r2SCAN+rVV10 gives Sr<sub>2</sub>Mg<sub>2</sub>Bi<sub>2</sub>O (I4/mmm, #139) (non-spin-polarized) a density of 6.22 g/cm3 and an E<sub>coh</sub> of 3.63 eV/atom.
r2SCAN+rVV10 gives PbBi6Te10 (R-3m) a density of 7.66 g/cm3, an E<sub>hull</sub> (compound itself excluded from the hull) of -1 meV per atom and an E<sub>coh</sub> of 2.85 eV/atom.
DFT-PBE predicts that ordered Cs<sub>2.5</sub>Li<sub>0.5</sub>Sb (R-3m, #166) (non-spin-polarized) has a density of 3.92 g/cm3 and an E<sub>coh</sub> of 1.74 eV/atom.
DFT-r2SCAN predicts that CaAlF<sub>5</sub> (C2/c, #15) has a density of 3.37 g/cm3 and an E<sub>coh</sub> of 5.40 eV/atom.
r2SCAN+rVV10 predicts that FeV<sub>2</sub>Se<sub>4</sub> (I-4m2, #119) has a density of 5.41 g/cm3, an E<sub>hull</sub> (compound itself excluded from the hull) of 56 meV per atom, an E<sub>coh</sub> of 4.43 eV/atom and a N(E<sub>F</sub>) of 0.28 per eV per atom.
DFT-r2SCAN predicts that Au<sub>4</sub>In<sub>3</sub>Sn (Pmm2, #25) has a density of 12.19 g/cm3, an E<sub>hull</sub> (compound itself excluded from the hull) of 21 meV per atom, an E<sub>coh</sub> of 3.24 eV/atom and a N(E<sub>F</sub>) of 0.30 per eV per atom.
r2SCAN+rVV10 gives MnCu4Te2 (R-3m) a density of 7.52 g/cm3, an E<sub>hull</sub> (compound itself excluded from the hull) of 149 meV per atom, an E<sub>coh</sub> of 3.61 eV/atom and a N(E<sub>F</sub>) of 0.23 per eV per atom.
DFT-r2SCAN predicts that Na<sub>6</sub>LiS<sub>3</sub>Br (P6<sub>3</sub>mc, #186) has a density of 2.20 g/cm3, an E<sub>hull</sub> (compound itself excluded from the hull) of 52 meV per atom and an E<sub>coh</sub> of 3.01 eV/atom.
DFT-r2SCAN gives YMgSi (Pnma, #62) a density of 3.63 g/cm3, an E<sub>hull</sub> (compound itself excluded from the hull) of 64 meV per atom, an E<sub>coh</sub> of 4.09 eV/atom and a N(E<sub>F</sub>) of 0.49 per eV per atom.
DFT-r2SCAN gives La2Cu2O5 (P42/m) a density of 6.59 g/cm3, an E<sub>hull</sub> (compound itself excluded from the hull) of 23 meV per atom and an E<sub>coh</sub> of 5.70 eV/atom.
r2SCAN+U gives CsZnMoF<sub>6</sub> (Imma, #74) a density of 4.46 g/cm3 and an E<sub>hull</sub> (compound itself excluded from the hull) of -19 meV per atom.
r2SCAN+U gives NiMnAc<sub>2</sub>O<sub>6</sub> (Fm-3m, #225) a density of 9.10 g/cm3 and an E<sub>hull</sub> (compound itself excluded from the hull) of -47 meV per atom.
DFT-PBE gives LiMnSnO4 (Imma) a density of 4.88 g/cm3, an E<sub>hull</sub> (compound itself excluded from the hull) of 38 meV per atom and an E<sub>coh</sub> of 4.76 eV/atom.
r2SCAN+rVV10 predicts that KPb<sub>2</sub>Br<sub>5</sub> (I4/mcm, #140) has a density of 5.75 g/cm3, an E<sub>hull</sub> (compound itself excluded from the hull) of -15 meV per atom and an E<sub>coh</sub> of 3.12 eV/atom. As measured, KPb2Br5 (monoclinic, P21/c) has a density of 5.619 g/cm³.
DFT-r2SCAN predicts that MgP2O6 (C2) has a density of 2.50 g/cm3 and an E<sub>coh</sub> of 5.38 eV/atom. As measured, MgP2O6 (amorphous) has a density of 2.43 g/cm³ (melt-quenched glass).
DFT-PBE gives HfCrB<sub>4</sub> (Cmmm, #65) a density of 8.50 g/cm3, an E<sub>hull</sub> (compound itself excluded from the hull) of 35 meV per atom, an E<sub>coh</sub> of 6.60 eV/atom and a N(E<sub>F</sub>) of 0.30 per eV per atom.
DFT-PBE gives Rb<sub>2</sub>LiYF<sub>6</sub> (Fm-3m, #225) a density of 3.85 g/cm3, an E<sub>hull</sub> (compound itself excluded from the hull) of 24 meV per atom and an E<sub>coh</sub> of 4.76 eV/atom.
DFT-r2SCAN predicts that FeVO4 (I41md) has a density of 4.75 g/cm3 and an E<sub>coh</sub> of 5.53 eV/atom. As measured, FeVO4 (phase not stated) has a density of 3.65 g/cm³ (crystalline phase).
r2SCAN+rVV10 gives LiI (P63mc) a density of 3.46 g/cm3, an E<sub>hull</sub> (compound itself excluded from the hull) of -937 meV per atom and an E<sub>coh</sub> of 2.90 eV/atom. Measurements on LiI (B1, Fm-3m) find a density of 4.06 g/cm³. Measurements on LiI (Fm-3m) find a cohesive energy of 130 kcal/mol (heat of vaporization).
r2SCAN+rVV10 gives NiTcCl<sub>6</sub> (Fm-3m, #225) a density of 2.89 g/cm3, an E<sub>hull</sub> (compound itself excluded from the hull) of 272 meV per atom and an E<sub>coh</sub> of 3.23 eV/atom.
r2SCAN+rVV10 gives PtBi2 (P31m) a density of 13.05 g/cm3, an E<sub>hull</sub> (compound itself excluded from the hull) of 51 meV per atom, an E<sub>coh</sub> of 3.96 eV/atom and a N(E<sub>F</sub>) of 0.30 per eV per atom. As measured, PtBi2 (pyrite, Pa-3) has a density of 13.526 g/cm³ (298 K).
r2SCAN+rVV10 gives NiNbSe<sub>3</sub> (P2<sub>1</sub>/m, #11) a density of 6.21 g/cm3, an E<sub>hull</sub> (compound itself excluded from the hull) of 48 meV per atom, an E<sub>coh</sub> of 4.68 eV/atom and a N(E<sub>F</sub>) of 0.63 per eV per atom.
r2SCAN+rVV10 predicts that FeHf<sub>4</sub>I<sub>4</sub> (Ibam, #72) has a density of 7.92 g/cm3, an E<sub>coh</sub> of 4.69 eV/atom and a N(E<sub>F</sub>) of 0.508 per eV per atom.
DFT-PBE predicts that MnSe (R32, #155) has a density of 5.69 g/cm3 and an E<sub>coh</sub> of 3.63 eV/atom. Experimentally, MnSe (Fm-3m) has a density of 5.59 g/cm³ and a cohesive energy of 680 kJ/mol (heats of formation).
r2SCAN+rVV10 predicts that Ta<sub>2</sub>WSe (P4/nmm, #129) has a density of 14.37 g/cm3, an E<sub>coh</sub> of 7.32 eV/atom and a N(E<sub>F</sub>) of 0.637 per eV per atom.
r2SCAN+rVV10 gives NbTe2 (R-3m) a density of 6.98 g/cm3, an E<sub>hull</sub> (compound itself excluded from the hull) of -50 meV per atom, an E<sub>coh</sub> of 4.47 eV/atom and a N(E<sub>F</sub>) of 0.36 per eV per atom. In the lab, NbTe2 (C2/m) shows a density of 7.6 g/cm³.
DFT-r2SCAN predicts that NaBiHf<sub>2</sub>O<sub>6</sub> (C2/m, #12) has a density of 8.66 g/cm3, an E<sub>hull</sub> (compound itself excluded from the hull) of 20 meV per atom and an E<sub>coh</sub> of 6.18 eV/atom.
DFT-r2SCAN predicts that Eu2AgAuSb2 (P-6m2) has a density of 8.73 g/cm3, an E<sub>hull</sub> (compound itself excluded from the hull) of 2 meV per atom, an E<sub>coh</sub> of 3.55 eV/atom and a N(E<sub>F</sub>) of 0.11 per eV per atom.
DFT-PBE gives Li6SrNiO6 (R-3m) a density of 3.62 g/cm3 and an E<sub>coh</sub> of 4.19 eV/atom.
r2SCAN+U predicts that Cs3Co2O5 (C2/m) has a density of 4.76 g/cm3 and an E<sub>hull</sub> (compound itself excluded from the hull) of 1 meV per atom.
r2SCAN+rVV10 gives ZrO2 (P4/n) a density of 6.28 g/cm3, an E<sub>hull</sub> (compound itself excluded from the hull) of 36 meV per atom and an E<sub>coh</sub> of 7.66 eV/atom. Experimentally, ZrO2 (monoclinic, P21/c) has a density of 5.65 g/cm³. Experimentally, ZrO2 (phase not stated) has a cohesive energy of 7.7 eV per atom (heat of atomization, solid oxide).
r2SCAN+U predicts that VO<sub>2</sub> (Im-3m, #229) has a density of 1.70 g/cm3, an E<sub>hull</sub> (compound itself excluded from the hull) of 142 meV per atom and a N(E<sub>F</sub>) of 0.27 per eV per atom. When VO2 (P21/c) is measured, the density is 4.65 g/cm³ (specific gravity).